At the HSE12 level, a substitutional carbon impurity at the nitrogen site (C_N) (site 3 of 3) in AlAsB3N3 (space group Pm, #6) (1/12 substitution) shows a near-Fermi-level density of states (DOS, window half-width ≈ 0.4 eV) of 0.078 states/eV per atom.